Calculated properties

formula	symmetry	system	functional	remark	result
Mg-Zr codoped zincblende Al$_{0.75}$Sc$_{0.25}$N with 8.33% and 8.33% of the cations replaced, respectively	-	zero pressure, one Al$_{28}$Sc$_{12}$Zr$_4$Mg$_4$N$_{48}$ SQS	r²SCAN+rVV10	not checked against measurements	a lattice parameter 4.569 angstrom
4H-SiC	P63mc	Cl on C's site next to Ti on Si's site, 4H polytype, charge +2, spin 1/2, on the quasi-cubic site of C and the quasi-cubic site of Si, about Cs symmetry, nucleus: Si with 3 C at 1.82 to 1.83 Å and 1 Cl at 2.28 Å, 3.9 Å from the atom with the most spin, mean of 2 alike	DD-PBE0 on HSE06 geometries	-	spin density integrated over the atom's Voronoi cell 0.010 electrons
sublimation Al2(CH2SiMe3)4(dmae)2(s) → Al2(CH2SiMe3)4(dmae)2(g) (CH2SiMe3 has SMILES C[Si](C)(C)[CH2-])	-	hypothetical molecular crystal isostructural with its indium counterpart, space group C2/c, 2 formula units per primitive cell	r²SCAN+rVV10//rev-vdW-DF2	the same calculation in rev-vdW-DF2 missed its lab check on differences between like compounds	static sublimation energy without vibrational contributions 181.4 kJ mol⁻¹; enthalpy of sublimation at 298 K, estimated as the static sublimation energy minus 2RT 176.4 kJ mol⁻¹
Mo(110) (clean surface)	-	C atom (bonded to 3 H and N) of intact adsorbed HNEtMe, surface coverage 0.89 nm⁻²	r²SCAN+rVV10	-	smallest bond length d(C–H) 1.09 angstrom; d$_{max}$(C–H) 1.10 angstrom; d(C–N) 1.47 angstrom; vertical offset Δz from the highest non-H atom of the pre-adsorption surface 3.2 angstrom
Mg-Zr co-doped wurtzite GaN with 8.33% Mg and 8.33% Zr on the cation sites	-	(0001) film, biaxial strain ε = 0%, one Ga$_{40}$Mg$_4$Zr$_4$N$_{48}$ quasirandom cell, lowest-lying unconstrained +P to −P path found, 48 f.u.	r²SCAN+rVV10	not checked against measurements	switching barrier E$_b$ 103.7 meV per formula unit
the reaction CH3CH2C* → CH3CHC* + H* on Al/Cu-terminated θ-CuAl2(101)	-	-	optB88-vdW//rev-vdW-DF2	the same calculation in rev-vdW-DF2 missed its lab check	activation energy from the adsorbed reactant 1.04 eV
the reaction Al(N(CH3)2)2(CH3)* → Al(N(CH3)2)(CH3)* + N(CH3)2* on Al-terminated Al3Ti(110) precovered with 8.6 C per nm²	-	1.4 nm² cell	r²SCAN+rVV10//rev-vdW-DF2	the same calculation in rev-vdW-DF2 missed its lab check on clean surfaces' barriers; the surface itself rearranges; the layer rearranges into a lower form than its reference; the layer has a lower arrangement that the search missed; counts from the reactant's rearranged layer; may include a further rebuilding of the surface	activation energy from the adsorbed reactant 0.58 eV; reverse barrier height, E$_b$,rev, from products at infinite separation on the surface 1.09 eV
the reaction CH3CH2I* → CH2CH2I* + H* on Ir(111) precovered with 1.9 (MeCp) per nm²	-	1.61 nm² cell	harmonic transition-state theory on r²SCAN+rVV10//rev-vdW-DF2	the same calculation in rev-vdW-DF2 missed its lab check on clean surfaces' barriers; any barrier to entering the layer is left out; further bonds break past the saddle	log10 γ (reaction probability per gas-phase collision with the surface, no blocking by the layer, 300 °C) 0.0
amorphous In-Ga-Zn oxide (In:Ga:Zn = 10:1:1)	-	In atom (bonded to 6 O at 2.12 to 2.50 Å) (the lower in coupling of 2 such), defect-free, quenched sample 6	r²SCAN with semicore states	such values missed their lab check, which had only other elements; a learned potential made the glass	¹¹⁵In nuclear quadrupole coupling constant (C_Q) -267 MHz
amorphous mixed oxide of indium, gallium and zinc in the atomic proportions 1:3:2	-	Ga atom (neighbours O at 1.84, 1.87, 1.89 and 2.09 Å; H at 1.77 Å; nearest metal Zn at 2.93 Å; 1.77 Å from the defect) at interstitial H (charge -1; as H on metal; nearest metals Ga at 1.8 Å, In at 1.9 Å, Ga at 3.1 Å, Ga at 3.3 Å and Ga at 3.3 Å)	LAK ΔSCF on r²SCAN geometries	not checked against measurements; a learned potential made the glass; usually not the lowest form at this charge; includes a lasting rearrangement of the glass; without the cell's charged background, about 0.2 eV higher per unit of positive charge	Ga 2p XPS binding energy shift vs. the mean over Ga atoms in the defect-free film 0.02 eV
amorphous In-Ga-Zn oxide (In:Ga:Zn = 2:1:2)	-	O atom (bonded to 3 In and 1 Zn; 3.41 Å from the defect) at interstitial H (charge +1; as a hydroxyl; nearest metals Zn at 2.5 Å, Zn at 2.5 Å, Ga at 2.5 Å, In at 2.7 Å and In at 3.2 Å)	r2SCAN	such values missed their lab check; a learned potential made the glass	electric quadrupole coupling constant C_Q of the O-17 nucleus 2.42 MHz; η (EFG) 0.33
hydroxylated monoclinic-phase HfO$_2$ ($\bar{1}$11), OH site density 2.3 per nm² terminal plus 2.3 per nm² bridging	-	reaction O-Si(OEt)3* + H2O → O-Si(OH)(OEt)2* + EtOH (co-reactant's ligand exchange; following O-H* + Si(OEt)4 → O-Si(OEt)3* + EtOH; the grafted Si is bonded to two O of the surface), 1.31 nm² slab cell	rev-vdW-DF2//r²SCAN+rVV10	not checked against measurements; other bonds change too	net reaction energy including product desorption, from separated reactants to separated products 0.30 eV; energy of the adsorbed products relative to the separated reactants, before desorption -0.04 eV; energy needed to release the adsorbed product into the gas phase 0.34 eV
Ta(NMe2)5 adsorbed on bare GaN(10-10)	-	molecular adsorption, coverage 0.55 nm⁻²	r²SCAN+rVV10	at best metastable, as a reacted form is lower in r2SCAN+rVV10	deformation energy of the surface 1.07 eV; deformation energy of the adsorbate 3.67 eV; interaction energy between the deformed adsorbate and the deformed surface -7.23 eV; nonlocal correlation contribution to the adsorption energy (dispersion) -1.23 eV
noncentrosymmetric orthorhombic Pca2₁ polymorph of Hf$_{0.5}$Zr$_{0.5}$O$_2$	-	(011)-oriented film at 0% epitaxial strain, biaxial, one Hf$_{16}$Zr$_{16}$O$_{64}$ special quasirandom structure, uniform switching in which polar layers become spacers and vice versa	HSE06 on r²SCAN+rVV10 geometries	not checked against measurements	switching barrier E$_b$ 61.0 meV per formula unit
hexagonal NbSi$_2$	P6$_2$22	Cr diffusion by exchange with a vacancy, replacing niobium, with a niobium-site vacancy as its partner	optB86b-vdW on r²SCAN geometries	-	μ(Cr) at the transition state 0 μ_B
clean C54-TiSi$_2$(001) slab	-	surface Si atom (bonded to 2 Si and 4 Ti, and to B of the adsorbate; level with the adsorbate-free surface's top heavy atom) beside intact adsorbed BH3, surface coverage 0.64 nm⁻²	r²SCAN+rVV10	the thin slab distorts; the surface is metastable, as it has a lower form; a bond of the surface opens	shortest Si–Si bond length 2.51 angstrom; Si-Si bond length (max) 2.53 angstrom; smallest bond length d(Si–Ti) 2.53 angstrom; d$_{max}$(Si–Ti) 2.84 angstrom; surface–adsorbate Si–B bond length 2.01 angstrom
amorphous SiO2 with 4.1 OH per nm²	-	C atom (in a molecule with no bond to the surface; bonded to O and 3 C) of intact adsorbed tBuOH, coverage 0.69 per nm²	r²SCAN ΔSCF on r²SCAN+rVV10 geometries	not checked against measurements; one small patch, and a learned potential made the glass; the surface is metastable, as it has a lower form	core-level C 1s binding-energy shift (relative to C bonded to O and 3 C in gaseous tBuOH) 0.12 eV; initial-state part of the C 1s shift (relative to C bonded to O and 3 C in gaseous tBuOH) 0.87 eV; final-state (screening) part of the C 1s shift (relative to C bonded to O and 3 C in gaseous tBuOH) -0.75 eV
Ca-Hf co-doped h-BN-like AlN (8.33% Ca, 8.33% Hf of cation sites), constrained to be planar	-	in-plane lattice fixed to that of wurtzite (0001) at 0% biaxial strain, one Al$_{40}$Ca$_4$Hf$_4$N$_{48}$ special quasirandom structure	r²SCAN+rVV10	not checked against measurements	total energy relative to the wurtzite-structure film 364.4 meV per formula unit
cubic GaP	-	O-O pair ($\mathrm{O_{P}}$–$\mathrm{O_{P}}$), charge -2, C1 symmetry, local vibrational mode: the 4th highest of 5	r2SCAN	the cell may be too small; may lie within the host's longitudinal optical band	angle between the vibrational displacement and a ⟨111⟩ axis for the defect O whose nearest Ga is closer 15 deg
ferroelectric Pca2_1 Hf$_{0.5}$Zr$_{0.5}$O$_2$(001) film sandwiched between Ti-terminated TiN(111) electrodes under short-circuit conditions	-	8 cation planes thick, ordered alloy, rock-salt TiN strained to fit the film, abrupt single-domain model, polarization counted from cubic fluorite, with W in place of the metal of the electrode's first plane at its top interface, polarized away from the top interface, planes counted from the interface that the polarization points away from	r²SCAN+rVV10	not checked against measurements; the film became distorted at an interface	layer-projected DOS at the Fermi energy, cation layer 7 0.049 per eV per cation; layer-projected DOS at the Fermi energy, cation layer 8 0.30 per eV per cation
hexagonal WC	P$\bar{6}$m2	S interstitial defect, alternative low-energy site, S kicks out a host C atom and occupies its site, coordinated by 6 W and 9 C, 0.05 Å from the nearest ideal C position, with host C displaced off-lattice	RPBE on rescaled r²SCAN geometries	not checked against measurements	ΔE without ZPE vs. the lowest-energy r2SCAN site (S next to 6 W and 9 C, host C off-lattice) 0.15 eV
HCOO adsorbed on Rh(211) precovered with 1.7 (MeCp) per nm²	-	1.78 nm² cell	r²SCAN+rVV10//rev-vdW-DF2	the same calculation in rev-vdW-DF2 missed its lab check on clean surfaces; the layer has a lower arrangement that the search missed; the slab's lower magnetic state isn't used	ΔE$_f$ (vs. H$_2$O(g), CH$_4$(g), H$_2$(g)) 0.65 eV
amorphous GeS$_2$ network	-	one CO molecule, at the bottleneck of one simulation cell, centered 2.85 Å from the nearest atom of the unperturbed glass, shortest guest–host contact C···S 3.21 Å	r²SCAN on r²SCAN+rVV10 geometries	not checked against measurements; a learned potential made the glass; the barrier is only a lower bound for its path	bottleneck energy of the easiest permeation path through the glass, relative to the permeant in vacuum 0.95 eV; E$_a$ for diffusion (highest transition state on the easiest route through the glass vs. the most stable site) 1.05 eV
In-Zn-O in the amorphous phase (In:Zn at. ratio 5:1)	-	In atom (bonded to 5 O; to 4 O without the defect; 2.68 Å from the defect) at interstitial H (charge -1; as a hydroxyl; nearest metals Zn at 2.3 Å, Zn at 2.6 Å, In at 2.7 Å, In at 2.7 Å and In at 3.0 Å)	r2SCAN	such values missed their lab check, which had only other elements; a learned potential made the glass; it may ionize in a larger cell; metals trap two of the electrons, and in HSE06 such forms are almost never as stable as charge +1; includes a lasting rearrangement of the glass	¹¹⁵In nuclear quadrupole coupling constant (C_Q) 351 MHz; η (EFG) 0.69
cubic diamond (C)	-	Si–vacancy pair ($\mathrm{Si_{C}}$–$\mathrm{V_{C}}$), paramagnetic S = 1/2 center, net charge +1, roughly C2h geometry	PBEsol on HSE06 geometries	-	spin population summed over all C atoms 0.97 electrons; spin population summed over all Si atoms 0.03 electrons
thermal ALD of NiAl on Al-terminated NiAl(100) from Ni(CO)4, then Al(N(CH3)2)3, then H2	-	doses: 10 Pa for 2 s then 100 Pa for 10 s then 100 Pa for 10 s, with 5 s purges	a mean-field microkinetic model on rev-vdW-DF2 (worse than guessing on published processes)	this model missed its lab check; growth from the precursor alone may be false; the model has no sink for the precursor's carbon, so any that stays limits growth; saturation is unsure, as dense layers rebuild the surface; no growth of NiAl, with solid C favoured; that may be false, as this functional puts deposition too far uphill; the precursor alone deposits more if its residues can form a compound; not yet steady	net Al deposition per ALD cycle at 100 °C 0.029 atoms/nm²; net Ni deposition per ALD cycle at 100 °C 0.064 atoms/nm²
Al_Si defect near the polar-face SiO$_2$/4H-SiC interface	-	3.2 Å deep in 4H-SiC, interface 1, Si-face (0001) 4H-SiC/SiO$_2$	HSE06	one site in one model; this method missed its lab check	E(0/-1) − E$_V$ in terms of the 4H-SiC valence band edge 0.17 eV
monoclinic ZrO$_2$	-	Zr-site Pt, total magnetization (μB): 1 for q = -1, 0 for q = -2, metastable minimum for q = -1	DD-r²SCAN	one charge is never the lowest (negative U); the host also self-traps holes; from an extrapolated curve; such barriers missed their lab check, and real ones can be far lower	classical barrier for hole capture at charge state -2 (configuration-coordinate diagram) 0.76 eV
Fd-3m diamond doped to a level of 1.4×10²¹/cm³ by replacing 0.781% of its C with B	-	neutral dopants in a periodic supercell, undoped r2SCAN lattice parameters, without SOC	HSE06 on r²SCAN geometries	this method missed its lab check	calculated hole-induced band gap change in the pristine host (jellium model, equal carrier density) -0.040 eV; optical mass of the pristine host at the same hole density with compensating jellium 0.488 m_0; unscreened plasma energy E$_p$ of the host crystal with the same hole density compensated by jellium instead of dopant ions 1.98 eV
Ga-Zn-O in the amorphous phase (Ga:Zn at. ratio 1:1)	-	O atom (bonded to 2 Ga and 1 Zn; 2.98 Å from the defect) at an O vacancy (charge +2; the missing O was bonded to 1 Ga and 2 Zn; nearest metals Ga at 2.3 Å, Zn at 2.4 Å, Zn at 2.9 Å, Ga at 2.9 Å and Ga at 3.1 Å)	LAK on r²SCAN geometries	such values missed their lab check; a learned potential made the glass	electric quadrupole coupling constant C_Q of the O-17 nucleus 4.50 MHz
Na-In codoped zincblende ZnO with 4.17% and 4.17% of the cations replaced, respectively	-	zero pressure, one Zn$_{44}$Na$_2$In$_2$O$_{48}$ SQS	r²SCAN+rVV10	not checked against measurements	energy relative to the wurtzite phase 30.2 meV per formula unit
In-Ga-O in the amorphous phase (In:Ga at. ratio 1:2)	-	O atom (bonded to 1 In and 3 Ga; 2.83 Å from the defect) at an O vacancy holding one H (charge +1; as H on metal; the missing O was bonded to 2 In and 1 Ga; nearest metals Ga at 1.9 Å, In at 2.7 Å, Ga at 3.0 Å, Ga at 3.2 Å and In at 3.2 Å)	LAK on r²SCAN geometries	such values missed their lab check; a learned potential made the glass	electric quadrupole coupling constant C_Q of the O-17 nucleus -1.96 MHz